Fe2 Ga3 Ti3 (P$\bar{6}$2m, hexagonal) was studied in r2SCAN, where its formation energy per atom equals -0.33 eV per atom.

Au3 Cu1 Pd2 (Cmmm, orthorhombic) was studied in r2SCAN, where its formation energy per atom equals -0.10 eV per atom.

Cu1 O1 Sc1 Se1 (P4/nmm, tetragonal) was studied in r2SCAN, where its formation energy per atom equals -2.02 eV per atom.

Ge2 Sb1 Ti5 (I4/mcm, tetragonal) was studied in r2SCAN, where its formation energy per atom equals -0.68 eV per atom.

Within r2SCAN, Au2 Ca1 Sc2 (P4/mbm, tetragonal) is found to have a formation energy per atom of -0.66 eV per atom.

Np1 O6 Sr2 Ti1 (C2/m, monoclinic) was studied in r²SCAN+U, where its formation energy per atom equals -3.40 eV per atom.

Ga1 N1 Pt1 Sr2 (P2$_{1}$/m, monoclinic) was studied in r2SCAN, where its formation energy per atom equals -0.82 eV per atom.

Ag3 La2 Sc1 (P4/mmm, tetragonal) was studied in r2SCAN, where its formation energy per atom equals -0.24 eV per atom.

Within r2SCAN, PdAg2Sn4 (C2/m) is found to have a formation energy per atom of -0.08 eV per atom.

Al2 Rh1 Sr2 (R$\bar{3}$m, rhombohedral) was studied in r2SCAN, where its formation energy per atom equals -0.50 eV per atom.

C2 Fe1 Lu1 (Amm2, orthorhombic) was studied in r2SCAN, where its formation energy per atom equals -0.26 eV per atom.

Ba2OsN4 (P21/m) was studied in r2SCAN, where its formation energy per atom equals -0.65 eV per atom.

Within r2SCAN, HfZr2Pd4P4 (Pm) is found to have a formation energy per atom of -1.05 eV per atom.

Ba4 I2 Sb1 Te1 (P2/m, monoclinic) was studied in r²SCAN+rVV10, where its formation energy per atom equals -1.79 eV per atom.

Within r2SCAN, Cl3 Er5 O10 Se2 (C2/m, monoclinic) is found to have a formation energy per atom of -2.88 eV per atom.

Gd1 O7 Sb1 Y2 (Cmcm, orthorhombic) was studied in r2SCAN, where its formation energy per atom equals -3.23 eV per atom.

Ag1 Fr1 Tl1 (P2$_{1}$/m, monoclinic) was studied in r2SCAN, where its formation energy per atom equals -0.04 eV per atom.

Fe3 N1 Ni1 (Cmcm, orthorhombic) was studied in r2SCAN, where its formation energy per atom equals -0.02 eV per atom.

Within r²SCAN+rVV10, C10H9IO2S (P-1) is found to have a formation energy per atom of -0.11 eV per atom.

Am1 Cr1 O6 Ra1 Sr1 (C2/c, monoclinic) was studied in r²SCAN+U, where its formation energy per atom equals -2.83 eV per atom.

Within r2SCAN, PdGe12Si16P3 (P1) is found to have a formation energy per atom of 0.01 eV per atom.

B10 Fe1 La2 (Pbam, orthorhombic) was studied in r2SCAN, where its formation energy per atom equals -0.58 eV per atom.

Within r²SCAN+U+rVV10, Br4 Li1 Mn1 Tl1 (I$\bar{4}$, tetragonal) is found to have a formation energy per atom of -1.24 eV per atom.

Within r2SCAN, La2 Pd6 Sb3 (P$\bar{6}$2m, hexagonal) is found to have a formation energy per atom of -0.81 eV per atom.